Crystal  System  Theory  Remark  ⟨dNN⟩ around Nb [angstrom]  Smallest first-neighbour distance around niobium [angstrom]  Longest Nb nearest-neighbor bond length [angstrom]  Nb off-center displacement [angstrom]  avg. NN bond length of the replaced host atom (undoped) [angstrom]  Mean linear eigenstrain of the cell [%]
niobium-doped In2O3 (Ia-3) containing 4.8×10²⁰ cm⁻³ of substitutional Nb_In (1.56% of that sublattice)  neutral dopants in a periodic supercell, site with 6 O neighbours, lattice fixed at the undoped host's r2SCAN values, site symmetry 2  r²SCAN  not checked against measurements  2.022  1.945  2.161  0.04  2.189  0.120